{"formula": "NaTlMn2I8", "sg": "P-3", "xc": "r2SCAN+U+rVV10", "band center ε_5p − E_F of occupied I states [eV]": -1.51}
{"formula": "K₈PbTe₆", "sg": "I-42m", "xc": "r2SCAN+rVV10", "band center ε_5s − E_F of occupied Te states [eV]": -9.98, "Te 5p electron count per atom (filled states)": 5.0, "band center ε_5p − E_F of occupied Te states [eV]": -1.42}
{"formula": "Ba₅In₄Bi₅", "sg": "P4nc", "xc": "r2SCAN+rVV10", "band center ε_6s − E_F of occupied Bi states [eV]": -10.19, "Bi 6p electron count per atom (filled states)": 4.2, "band center ε_6p − E_F of occupied Bi states [eV]": -1.43}
{"formula": "Ag2MgGaTe4", "sg": "I-4", "xc": "r2SCAN+rVV10", "band center ε_5s − E_F of occupied Te states [eV]": -10.87, "Te 5p electron count per atom (filled states)": 4.7, "band center ε_5p − E_F of occupied Te states [eV]": -2.19}
{"formula": "HfZrCS", "sg": "P6₃mc", "xc": "r²SCAN", "band center ε_3p − E_F of occupied S states [eV]": -5.43}
{"formula": "NbV₃C₂As₂", "sg": "P3m1", "xc": "r²SCAN", "band center ε_4s − E_F of occupied As states [eV]": -11.97, "As 4p electron count per atom (filled states)": 3.6, "band center ε_4p − E_F of occupied As states [eV]": -4.19}
{"formula": "AuSnSe₂", "sg": "R-3m", "xc": "r²SCAN", "band center ε_4p − E_F of occupied Se states [eV]": -3.64}
{"formula": "KPbPu₂Cl₈", "sg": "P2/m", "xc": "r2SCAN+U", "band center ε_6d − E_F of occupied Pu states [eV]": -5.54, "Pu 5f electron count per atom (filled states)": 5.6, "band center ε_5f − E_F of occupied Pu states [eV]": -1.45, "Cl 3p electron count per atom (filled states)": 5.4, "band center ε_3p − E_F of occupied Cl states [eV]": -5.09}